{"formula": "a-InGaZnO4 (cooling rate 3 K/ps)", "case": "In atom (neighbours O at 2.00, 2.05 and 2.27 Å; H at 1.81 Å; nearest metal Zn at 3.25 Å; 1.81 Å from the defect) at an O vacancy holding two H (charge 0; as two H on metals; the missing O was bonded to 2 In and 1 Zn; nearest metals In at 2.0 Å, In at 2.1 Å, Zn at 2.2 Å, Ga at 2.9 Å and Zn at 3.3 Å)", "xc": "r²SCAN", "remark": "such values missed their lab check, which had only other elements; a learned potential made the glass; the sign means little, as η is near 1", "C_Q (e²qQ/h) of ¹¹⁵In [MHz]": -355, "asymmetry parameter η of the electric field gradient tensor": 0.92}
{"formula": "H3PO4 attack on a GaCl2(H2O)-NH2 cluster representing GaN with Ga–N bond rupture in aqueous medium", "case": "3 additional explicit water molecules, 1 M etchant, pathway in which the metal first binds the incoming group", "xc": "r2SCAN-D4/SMD//B3LYP-D4", "remark": "this method missed its lab check; the metal has fewer neighbors than in many solids, so may react far more easily than its film; the metal may hold too few waters; ωB97M-V's barriers on metals are below measured ones", "Gibbs energy of activation at 25 °C taken as the largest increase from the reactants or any preceding minimum [kJ mol⁻¹]": 56.0, "log10 of the per-bond transition state theory rate in s⁻¹ at 25 °C in 1 M etchant": 3.0}
{"formula": "freestanding (011)-oriented Hf0.5Zr0.5O2 thin film 12 cation layers thick, cut from the ferroelectric orthorhombic Pca2_1 phase", "case": "c as the polar axis, Hf and Zr alternating plane by plane, 1 by 2 supercell of area 75 Å² with 1 O²⁻ shifted to its positive face from its negative face", "xc": "LDA on r2SCAN+rVV10 geometries", "remark": "not checked against measurements", "surface energy σ (mean of both faces) [J m-2]": 1.77, "ΔE_tot w.r.t. the bulk P21/c phase [meV per cation]": 388.2, "ΔE_bulk of the parent phase relative to the m-phase (P21/c) [meV per cation]": 43.3, "difference in vacuum energy level, positively poled face minus negatively poled face [eV]": -0.03}
{"formula": "gas-phase reaction Se(NHMe)2 → SeH(NHMe) + HN=CH2", "xc": "PBE0-D3(BJ)", "remark": "not checked against measurements", "enthalpy of activation, ΔH‡, at T = 298 K for one step [kJ mol⁻¹]": 194.2, "single-step entropy of the transition state relative to the reactants at 298 K and 1 bar [J/(mol K)]": 2}
{"formula": "Yb-substituted wurtzite AlN (33.3% cation-site substitution)", "case": "fully relaxed, single Al32Yb16N48 SQS", "xc": "r²SCAN", "remark": "the same calculation in r2SCAN+rVV10 missed its lab check", "ordinary component of the high-frequency dielectric tensor, E ⊥ c": 4.98, "ε_∞,∥": 5.14}
{"formula": "reaction Ni(CH2CHCH)* → Ni* + CH2CHCH* on Al/Ni-terminated NiAl(110) precovered with 6.4 Al(CH3) per nm²", "case": "periodic surface cell of 0.94 square nanometres", "xc": "harmonic transition-state theory on r2SCAN+rVV10//rev-vdW-DF2", "remark": "the same calculation in rev-vdW-DF2 missed its lab check on clean surfaces' barriers; the layer rearranges into a higher form than its reference, and a lower one may exist; an adsorbed state may be short-lived; the barrier may be far too high, as the path may not begin at the reactant's lowest pose; the saddle has no imaginary mode on a rigid slab; the barrier may be too low, as DFT didn't follow the whole path", "log10 of the rate constant of the forward reaction in s⁻¹ at 200 °C": 1.6, "log10 of the rate constant of the forward reaction in s⁻¹ at 300 °C": 3.6, "log10 of the rate constant of the forward reaction in s⁻¹ at 400 °C": 4.9, "log10 of the reverse reaction rate per site in s⁻¹ at unit coverages and 300 °C": -0.4}
{"formula": "amorphous Ga-Zn oxide (Ga:Zn = 1:2)", "case": "O atom (bonded to 1 Ga and 2 Zn at 1.80 to 2.02 Å), defect-free, quenched sample 2", "xc": "LAK on r2SCAN geometries", "remark": "such values missed their lab check; a learned potential made the glass", "C_Q(¹⁷O) [MHz]": 4.71}
{"formula": "freestanding (100)-oriented HfO2 thin film 6 cation layers thick, cut from the ferroelectric orthorhombic Pca2_1 phase", "case": "polar axis c, 1×2 cell, bare, doped with 1 Si for Hf per 51 Å² cell, dopants in the second cation layer", "xc": "r2SCAN+rVV10", "remark": "not checked against measurements; the doped film is only metastable", "effective coordination number averaged over Si sites": 4.0, "average Si–ligand distance in the first coordination shell [Å]": 1.661, "average Bader charge on the silicon atoms [e]": 3.21, "mean change of the bond vectors well away from the dopants [Å]": 0.08}
{"formula": "Cl-covered Ge(110)", "case": "reaction P(SiH3)3(g) + Cl* → P(SiH3)2* + SiH3Cl(g) (exchange with a surface group; the two bonds swap partners) at a surface Ge atom, 1.36 nm² simulation cell", "xc": "RPBE//r2SCAN+rVV10", "remark": "not checked against measurements; includes a rearrangement after desorption; includes the strain of a crowded layer", "overall activation energy, largest rise from any state to a later one, with desorption included [eV]": 3.65}
{"formula": "sinoite (Si2ON2)", "case": "chlorine at the nitrogen position (Cl_{N})", "xc": "DD-RSH-CAM", "max. stable charge state q [e]": 2, "lowest thermodynamically stable charge state [e]": -2}
{"formula": "Ag at the Cu(111)/TiN(111) coincidence interface with Ti-terminated TiN", "case": "one solute per 0.66 nm² of interface, lattice-matched at 4:3 surface cells with a 30° twist, mismatch strain of -2.4% and -2.4% taken up by TiN", "xc": "r²SCAN", "remark": "this method missed its lab check; an idealized interface, with no sites tried inside the TiN; the conductor would break within itself first", "Rice-Wang strengthening energy per solute atom (positive = strengthening, negative = embrittling), solute remaining on the TiN surface [eV]": -0.64, "segregation-induced change in W_sep per unit area (solute staying on the TiN fracture surface) [J m-2]": -0.15}
{"formula": "reaction of [Pb(H2O)6]²⁺ with HPO4²⁻ in water to give [Pb(HPO4)(H2O)3] and 3 H2O", "case": "ligand, in any protonation state: phosphate", "xc": "ωB97M-V/SMD//B3LYP-D4 with no outer waters", "remark": "this method missed its lab check; the method's mean absolute error on like measurements is 8.1 log units", "decadic logarithm of the complexation constant at 25 °C": 15.4, "standard reaction free energy ΔG° at 25 °C [kJ mol⁻¹]": -87.7}